Calculated properties

Compound, Space group, System, Method, Remark, Surface formation energy [J m⁻²]
ordered CaSnAs0.5P0.5, "P4mm, tetragonal", "(110)-oriented surface, 8.9 Å thick", PET-OMAD-S (machine-learned potential), -, 0.4
NaICl2, "P6_3/mmc, hexagonal", "(10-10)-oriented surface, 11.4 Å thick", GGA-PBEsol, -, 0.1
SrAs, "P-6m2, hexagonal", "(11-20)-oriented surface, 12.0 Å thick", GGA-PBEsol, -, 0.9
Nb2Co3Sn, "P6_3/mmc, hexagonal", "(10-10)-oriented surface, 12.9 Å thick", HSE, doubtful: it includes the strain energy of another functional's geometry, 2.5
MgLaSn, "I4/mmm, tetragonal", "(100)-oriented surface, 4.5 Å thick", r2SCAN+SOC, doubtful: it includes the strain energy of another functional's geometry, 1.0
Ti2AgAl3, "P3m1, trigonal", "(11-20)-oriented surface, 4.4 Å thick", GGA-PBEsol, -, 1.5
Ca3Pt4Si2, C2/m, "(010) surface, 4.2 Å film", r2SCAN+SOC, -, 1.1
CoPtPdNi, I-4m2, "(100) surface, 5.6 Å film", HSE, doubtful: it includes the strain energy of another functional's geometry, 1.6
BeZnTe2, Cm, "(010) surface, 10.3 Å film", SCAN+rVV10, doubtful: it includes the strain energy of another functional's geometry, 0.5
AuCu5Sn6, "P-31m, trigonal", "(11-20)-oriented surface, 3.6 Å thick", HISS, doubtful: it includes the strain energy of another functional's geometry, 0.6
NbMo2, "I4/mmm, tetragonal", "(110)-oriented surface, 9.0 Å thick", r²SCAN, -, 2.8
ZnBi2O4, "C2/m, monoclinic", "(010)-oriented surface, 5.1 Å thick", HSE, -, 0.6